Si₈C₇Ge (Pmm2), neutral Si vacancy defect (Vac_Si) (site 3 of 6), 64 atoms/cell; r2SCAN+SOC; DOS near EF (about ±0.4 eV): 0.133 states/eV per atom
intermetallic TiMn₇In (Imm2); vdW-DF-cx (remark: doubtful: it includes the strain energy of another functional's geometry); E_mix (ref. Ti₈In and Mn₈In, both I4/mmm): -41.70 meV/atom